PBEsol run on NiBa4SbO8 (space group P2/m), substitutional Lu impurity at the Ba site (site 2 of 2), 1 in 8 (remark: doubtful: it relaxed to a cell whose proportions differ from the given one's by over 8%) finished: cell spin magnetic moment = 3 μB, largest on-site spin moment = 1.141 μB
HSE06 run on VCsS3 (space group P-1) (remark: doubtful) finished: computed bandgap energy = 1.11 eV